DD-PBE0 on HSE06 geometries predicts that the nitrogen–chlorine complex (N_O–Cl_O) in monoclinic ZrO2 (charge -1, spin 1/2, on the O site with 4 Zr at a mean 2.21 Å and the O site with 3 Zr at a mean 2.09 Å, about C1 symmetry, nucleus: O with 4 Zr at 2.15 to 2.28 Å, 3.75 Å from the atom with the most spin) has an a_iso(¹⁷O) of -0.62 MHz, an anisotropic ¹⁷O hyperfine coupling constant b (A∥ = a + 2b) of -2.46 MHz and a Voronoi spin population of the atom of 0.024 electrons.
rev-vdW-DF2 predicts that W(CH3)Br4 on W(110) (remark: this method missed its lab check; some starts fell apart, so it may be short-lived) has a formation energy w.r.t. W(s) + HBr(g) + CH4(g) + H2(g) of -5.32 eV.
r2SCAN with HSE06 band edges gives scandium-site platinum in cubic Sc2O3 (Ia-3, cubic) (at the 24d position, 6 × O at ⟨d⟩ = 2.12 Å) (remark: spin-orbit coupling matters here, and is left out; less sure for a partly filled d or f shell; a charge may not be stable; the host's gap may be too narrow) a transition level ε(+/0) measured from the VBM of 2.70 eV, a transition level ε(+/0) measured down from the CBM of 2.99 eV, a transition level ε(0/-) measured from the VBM of 2.93 eV and a transition level ε(0/-) measured down from the CBM of 2.76 eV.
optB88-vdW//rev-vdW-DF2 gives CF3C(O)CO on Ir(100) (remark: the same calculation in rev-vdW-DF2 missed its lab check) a formation energy with H2O(g), CH4(g), HF(g) and H2(g) as reference species of 5.04 eV.